Simulation summary

amorphous GaZnO_x (Ga/Zn = 1/5), O atom (bonded to 2 Ga and 1 Zn; 3.07 Å from the defect) at an O vacancy with one H 2.3 Å away (charge -1; as H on metal; the missing O was bonded to 2 Ga and 1 Zn; the metals nearest to the vacant site are Ga at 1.6 Å, Ga at 1.8 Å, Zn at 2.5 Å, Zn at 2.9 Å and Zn at 3.3 Å)
functional: HSE06 on r²SCAN geometries
remark: such values missed their lab check; a learned potential made the glass; metals trap two of the electrons, and in HSE06 such forms are almost never as stable as charge +1
C_Q(¹⁷O): 4.75 MHz